Calculated properties

Within ωB97M-V/SMD//B3LYP-D4 with no outer waters, the monocation [Ce(C2H3O2)(OH)(H2O)5]⁺ in water solution (distorted dodecahedral, doublet, ligand bound by 2 carboxyl O; ligand, in any protonation state: acetate) is found to have a lowest Ce–O(carboxyl) Wiberg bond index of 0.25, a WBI_max for Ce–O(carboxyl) of 0.28, a WBO(Ce–OH) of 0.92, a smallest Ce–O(water) Wiberg bond index (WBI) of 0.27 and a largest Ce–water Wiberg bond order of 0.28.